Simulation summary

formula; system; method; remark; Hf 4f7/2 binding energy (referenced to the vacuum level of the adsorbate-free surface, calibrated to one measured line) [eV]
fluorinated m-HfO2(-111) slab with 18.3 F atoms per nm² of surface; "surface Hf atom (bonded to 3 O and 4 F, and to O of the adsorbate; 2.1 Å below the adsorbate-free surface's top heavy atom) beside intact adsorbed H2O2, coverage 0.76 per nm²"; r2SCAN ΔSCF on r2SCAN+rVV10 geometries; "its lab check passed, but had no case like this; the surface is metastable, as it has a lower form; its calibration, in a metal, may not carry over; a bond of the surface opens; less sure for a transition metal in a compound"; 24.78